Calculated properties

Formula	Space group	System	Theory	Remark	Result
tetragonal intermetallic HfPd2Cu	P4/mmm	-	r2SCAN	-	E_form -0.58 eV per atom
TiNi4Cu3	I4/mmm	(100) surface, 5.5 Å film	HSE06	-	computed bandgap energy 0.00 eV
Cs4Tl4Te4SeS	P-1	-	MVS	-	computed bandgap energy 0.00 eV
CaAuP	P63/mmc	(11-20) surface, 6.3 Å film	PBEsol	-	electron affinity χ 4.21 eV
(101)-oriented tetragonal intermetallic Ag3Cu2 surface	P4/nmm	slab thickness = 5.6 Å	HSE12	doubtful: it includes the strain energy of another functional's geometry	specific surface energy 0.99 J m-2
(110)-oriented cubic intermetallic AgCuSn surface	F-43m	slab thickness = 8.6 Å	PBEsol	doubtful	workfunction 4.47 eV
trigonal cesium yttrium cadmium bromide CsYCdBr6	P312	neutral Br self-interstitial, 27-atom simulation cell	r2SCAN	-	net spin magnetisation per cell 1 μB; maximum local spin moment 0.430 μB
monoclinic aluminum zirconium carbide Al4Zr2C5	C2/m	substitutional S on the C site (next to 6 Zr), substituted fraction x = 1/15	PBEsol	doubtful: it relaxed to a cell whose proportions differ from the given one's by over 8%	near-Fermi-level density of states (DOS, window half-width ≈ 0.4 eV) 0.163 states/eV per atom
monoclinic TiSnSSe3	Cm	2D sheet, 1-layer slab	SG4	doubtful: it includes the strain energy of another functional's geometry	E_form -0.71 eV per atom
(010)-oriented orthorhombic gallium niobium oxide GaNbO4 surface	Pnc2	slab thickness = 7.0 Å	optPBE-vdW	-	computed direct gap Eg,dir 3.350 eV
(001)-oriented orthorhombic potassium lithium copper chloride KLiCu2Cl4 surface	I222	slab thickness = 8.0 Å	rev-vdW-DF2	doubtful: the result may owe much to the strain of another method's geometry	ionization energy 5.58 eV
monoclinic barium strontium sulfide BaSr2S3	C2/c	-	HSE12s	-	computed bandgap energy 3.31 eV
trigonal ZrSn3S7Te	P3m1	neutral Te-on-Sn antisite (site 3 of 3), 36-atom simulation cell	LDA	-	near-Fermi-level density of states (DOS, window half-width ≈ 0.4 eV) 0.188 states/eV per atom
intermetallic Au2Cu	-	film, in (001) orientation,, thickness ≈ 11 Å, Ag substituted for the outermost Au	HSE06	doubtful	near-Fermi-level density of states (DOS, window half-width ≈ 0.2 eV) 0.266 states/eV per atom
monoclinic MgAg2SiTeS3	Cm	-	PBEsol	-	cell volume per atom 23.0 Å3/atom
Co2ZnAl3	P4/mmm	(110) surface, 6.1 Å film	r2SCAN+rVV10	-	specific surface energy 1.82 J m-2